First-principles data

Calculations on the reaction Si-O + HF → Si-F + H-O of one molecule with one Si-O bond in amorphous Si44O66 (SiOₓ, x = 1.5) (for a representative 1.63 Å Si–O bond, attacked Si coordinated by 3 O and 1 Si, leaving O by 2 Si, Si–O–Si angle 146°) with r²SCAN on r²SCAN+rVV10 geometries (remark: barely checked against measurements; the glass is a bond-switching model; probably about 0.2 eV too low, to judge by coupled cluster on molecules) yield an E(TS) − E(free molecule) − E(empty glass) of 1.20 eV and an Ea (from the molecule's lowest state next to the bond) of 1.49 eV.

With rev-vdW-DF2//r²SCAN+rVV10, we obtain for the reaction [C6H5N]H* + HfCl4 → [C6H5N]HfCl3* + HCl at a full inhibitor layer of aniline (bound by aniline + OH* → C6H6N* + H2O; 2.3 per nm²), less one molecule per cell, on monoclinic ZrO2(-111), hydroxylated (4.5 bridging OH per nm²) (supercell area of 1.33 nm²) (remark: not checked against measurements; a higher saddle may lie on the way; from a constrained structure, not a true saddle) an apparent activation energy relative to the separated reactants of -0.97 eV and an activation barrier from the adsorbed state of 1.47 eV.